Calculated properties

TaV2C2 (R-3m); DFT-PBEsol; elastic constant C33: 445.8 GPa; elastic constant C44: 105.4 GPa; Poisson's ratio (Hill average): 0.265; longitudinal speed of sound in a polycrystal: 6.875 km/s; transverse speed of sound in a polycrystal: 3.886 km/s; elastic Debye temperature: 580.7 K
Ga₅P₂As₃ (I4̄m2, No. 119); DFT-PBEsol; elastic constant C33: 119.2 GPa; elastic constant C44: 59.59 GPa; Poisson's ratio (Hill average): 0.242; Vickers hardness (empirical estimate): 7.129 GPa; longitudinal speed of sound in a polycrystal: 5.327 km/s; transverse speed of sound in a polycrystal: 3.109 km/s